Computed values

When LuB12 (Fm-3m) is measured, the density is 4.867 g/cm³ (UB12 type). LuB12 (space group Fm-3m) was studied in DFT-r2SCAN, where its theoretical density equals 4.91 g/cm3, its energy relative to competing phases equals -28 meV atom⁻¹, its atomization energy per atom equals 6.31 eV per atom and its DOS(E_F) equals 0.07 per eV per atom.